When KAg2RhCl6 in R-3 is calculated with r2SCAN+rVV10, the average volume per atom is 26 Å³/atom.

We ran r2SCAN+rVV10 on Tl5USe5 in C2/m and found that its average volume per atom is 32 Å³/atom.

When triclinic LuMoO4Cl in P-1 is calculated with r2SCAN shifted to the HSE06 gap, the refractive index n at 47° from [010] (λ = 589 nm) is 1.98, the refractive index at 589 nm at 25° to the c axis is 2.05 and the refractive index at 589 nm for light polarized in a second direction, also 47° from b is 2.07.

We ran r2SCAN+rVV10 on Sr6TeSe3S2 in C2/m and found that its B/G is 1.52, its compressional wave velocity is 4.48 km/s, its transverse wave speed c_T is 2.65 km/s, its average acoustic velocity is 2.94 km/s, its Debye temperature is 280 K and its κ_L,min is 0.56 W/m-K.

When tetragonal Sc4Mg3Zr in P4/mmm is calculated with DFT-r2SCAN, the lightness (L*) is 78, the CIE a* is 1, the b* value is 2 and the CIELAB chroma C* is 2.

When Tl2PaU2Se6 in C2/m is calculated with DFT-HSE06, the calculated band gap is 1.1 eV.

When trigonal BaPdTeO6 in P312 is calculated with DFT-r2SCAN, the number of 5p electrons per barium atom in filled states is 5.9, the mean energy of the filled barium 5p states measured from the valence band edge is -10.41 eV, the number of 4d electrons per palladium atom in filled states is 7.9, the mean energy of the filled palladium 4d states measured from the valence band edge is -3.44 eV, the number of 5s electrons per tellurium atom in filled states is 0.7 and the mean energy of the filled tellurium 5s states measured from the valence band edge is -9.31 eV.

We ran DFT-r2SCAN on rhombohedral Cr3Mn2Ga2 in R-3m and found that its average volume per atom is 14 Å³/atom.

We ran DFT-r2SCAN on tetragonal Ti2MnCoIr2Ga2 in P-4m2 and found that its DOS at the Fermi level (SOC included) is 0.31 per eV per atom.

We ran DFT-HSE06 on C15H12BrFN2O4 in P1 and found that its calculated band gap is 3.9 eV.

When orthorhombic NbRu3P2 in Pmc21 is calculated with DFT-r2SCAN, the enthalpy of formation is -0.7 eV per atom.

We ran DFT-r2SCAN on trigonal NaTlPuF6 in P-31c and found that its NN Pu–F separation is 2.16 Å, its NN Na–F separation is 2.31 Å and its NN Tl–F separation is 2.80 Å.

We ran DFT-r2SCAN on orthorhombic RbBa2ReN4 in Pmn21 and found that its electron effective mass along [001] is 0.57 m0, its m_e* along a is 0.85 m0 and its electron effective mass m_e* along the b direction is 2.7 m0.

We ran DFT-r2SCAN on tetragonal Au2Ga2Bi in I4/mmm and found that its DOS at the Fermi level (SOC included) is 0.33 per eV per atom.

When monoclinic InTeBr in P21/c is calculated with r2SCAN + spin-orbit coupling, the E_g (r2SCAN+SOC) is 1.95 eV.

We ran DFT-r2SCAN on monoclinic Ag4SiSe4 in Cm and found that its second-order elastic constant C44 is 14.6 GPa, its second-order elastic constant C55 is 15.6 GPa, its second-order elastic constant C66 is 12.1 GPa, its second-order elastic constant C15 is 2.6 GPa, its second-order elastic constant C25 is 5.5 GPa and its second-order elastic constant C35 is 0.5 GPa.

We ran DFT-r2SCAN on Y5Al in Cmmm and found that its NN Y–Al separation is 3.37 Å and its nearest-neighbour Y–Y distance is 3.37 Å.

We ran DFT-r2SCAN on orthorhombic FeCu5Au6 in Immm and found that its enthalpy of formation is 0.0 eV per atom.

We ran DFT-r2SCAN on orthorhombic La3Co3In in Cmcm and found that its lanthanum 5d density of states at the Fermi energy per eV per lanthanum atom is 0.55, its lanthanum 4f density of states at the Fermi energy per eV per lanthanum atom is 0.075, its cobalt 3d density of states at the Fermi energy per eV per cobalt atom is 0.70, its indium 5s density of states at the Fermi energy per eV per indium atom is 0.032 and its indium 5p density of states at the Fermi energy per eV per indium atom is 0.56.

When FeIr4Ga3 in P4/mmm is calculated with DFT-r2SCAN, the number of 4p electrons per gallium atom in filled states is 2.3 and the Ga 4p-band center vs. E_F (occupied states) is -5.62 eV.

We ran DFT-r2SCAN on monoclinic PdAg6Au2 in C2/m and found that its average QTAIM charge of Pd is -0.23 e, its average QTAIM charge of Ag is 0.12 e and its average QTAIM charge of Au is -0.24 e.

We ran r2SCAN+rVV10 on CsMgAsCl6 in P312 and found that its V_zz(Cs) is -7.80 ×10²¹ V/m², its EFG asymmetry (Cs) is 0.00, its magnitude of e²qQ/h at the Cs site is 0.647 MHz, its highest pure quadrupole resonance frequency of cesium is 0.139 MHz, its V_zz(Mg) is 0.043 ×10²¹ V/m² and its EFG asymmetry (Mg) is 0.00.

When Y8BSe4S3 in R-3m is calculated with DFT-r2SCAN, the shear modulus G is 55.8 GPa, the modulus of elasticity is 137 GPa, the Poisson's ratio σ is 0.23, the ρ is 5.24 g/cm³, the bulk modulus B is 85.7 GPa and the universal anisotropy is 0.64.

We ran DFT-r2SCAN on monoclinic BaAu2Al2 in C2/c and found that its barium 5d density of states at the Fermi energy per eV per barium atom is 0.46, its gold 5d density of states at the Fermi energy per eV per gold atom is 0.064 and its aluminum 3p density of states at the Fermi energy per eV per aluminum atom is 0.40.